Computed values

At the r²SCAN-L level, In4N2PAs (space group #156) shows a V/N of 21.1 Å³ per atom.
According to optPBE-vdW, Bi3SbSe3Te3 (space group #160) has a V/N of 32.8 Å³ per atom.
According to HSE, ordered Hf0.2Ti0.8S2 (space group #12) has a theoretical VBM–CBM gap of 0.82 eV.
According to r²SCAN+D3(BJ), Hg2Ga2Se3Te (space group R3m) has a theoretical density of 6.415 g/cm^3, an average nearest-neighbor distance ⟨dNN⟩ of 2.540 Å, an a of 4.209 Å, a unit-cell parameter c of 45.81 Å and an average nearest-neighbor distance at the 4-coordinate Hg site of 2.668 Å.
At the GGA-PBEsol level, Ir2CoNi (space group #12) (-0.75% uniaxial strain along [100]) shows a net magnetization of 0.55 μ_B/atom.
At the HSE level, LaCo2GeSi (space group #107) (remark: doubtful: it includes the strain energy of another functional's geometry) shows a ΔHf of -0.50 eV atom⁻¹.
According to optB88-vdW, LaRuBiO6 (space group P312) has a maximum spin magnetic moment on a single atom of 1.419 Bohr magnetons.
At the MACE-MPA-0 (machine-learned potential) level, HfZrMo3Cr (space group #160) shows a largest normal-mode wavenumber at the simulation cell's Brillouin-zone center of 231.5 cm⁻¹ and a mixing energy relative to Hf2Mo3Cr and Zr2Mo3Cr in the R-3m structure of -0.463 meV atom⁻¹.
According to PET-OMat-S (machine-learned potential), Ag2Ni3Zn (space group P4/mmm) has a V/N of 13.4 Å³ per atom.
According to PET-OMAD-S (machine-learned potential), LaAgPt2Al2 (space group #66) has a V/N of 18.4 Å³ per atom.
At the DFT-LDA level, PdF3 (space group R-3c) shows an average DOS within approximately ±0.2 eV of the Fermi level of 0.729 states/eV per atom.
At the PET-MAD-S 1.6 (machine-learned potential) level, CaCd5As4 (space group P-3m1) shows a ΔHf of -0.43 eV atom⁻¹.
At the GGA-PBEsol level, NaGaSe2 (space group #122) shows a V/N of 26.1 Å³ per atom.
According to SevenNet-0 (machine-learned potential), Ca2AuO2Br (space group #166) (-4.5% biaxial strain in the (0001) plane) has a V/N of 19.4 Å³ per atom.
At the r²SCAN level, ZrRh3 (space group #221) (on the lattice of TiRh3) shows a room-temperature resistivity of 8.2 uOhm cm.
According to HSE, WSi3C4 (space group #38) (-4.5% biaxial strain in the (001) plane, other dimensions held) has an average DOS within approximately ±0.2 eV of the Fermi level of 0.122 states/eV per atom, an E_strain of 80.08 meV atom⁻¹ and a mean in-plane stress σ∥ (positive = tensile) of -28.35 GPa.